| Crystal | Space group | Functional | Remark | Energy of formation [eV per atom] |
|---|---|---|---|---|
| CdGa2S3Se | P1 | SOGGA | - | -0.65 |
| Sc2PAs | R-3m | DFT-r2SCAN | - | -1.65 |
| Cd2HgZn3Te6 | P3m1 | DFT-HSE06 | doubtful: it includes the strain energy of another functional's geometry | -0.53 |
| VAg3 | Pm-3m | DFT-r2SCAN | - | 0.26 |